Computed values

Within DFT (PBEsol), body-centered cubic elemental tantalum is found to have a density of states within about 0.4 eV of the Fermi energy of 1.273 states/eV per atom, an orientationally averaged unscreened plasma frequency of 9.100 eV and an orientation-averaged ρλ product of 4.131 10⁻¹⁶ Ω m². Measurements on it find a plasma energy of 6.2 eV.
Within DFT (PBE), Si-site Al (4-fold site) in Si2CGe [P3m1] (1 in every 18 substituted) (remark: doubtful: it includes the strain energy of another functional's geometry) is found to have a substitutional energy of -0.22 eV.
Within r2SCAN+rVV10, NaCl-type yttrium monobismuthide(001) (slab thickness = 12.7 Å) (remark: doubtful: it includes the strain energy of another functional's geometry) is found to have a specific surface energy of 0.67 J m⁻².
Cd8Zn4Se3S5Te4 [P1] was studied in DFT (r2SCAN), where its formation energy per atom equals -0.71 eV per atom.
Within PBE+D3(BJ), a sheet of yttrium niobium selenide (YNbSe4) [P2/m] (3L) is found to have a work function φ of 5.69 eV.
Within DFT (PBEsol), In3NPAs(11-20) [P3m1] (slab thickness = 8.0 Å) is found to have an EA of 4.50 eV.
Within RPBE, BaSrTiSnO6 [Pmm2] (remark: doubtful) is found to have an electron effective mass m* of 2.98 m₀.
Within DFT (PBEsol), gallium monoarsenide(110) (slab thickness = 12.1 Å) is found to have a specific surface energy of 0.69 J m⁻². Experiment gives the (110) surface of GaAs (F-43m) a surface energy of 0.73 J/m² (single crystal, (110) face, indentation bend fracture).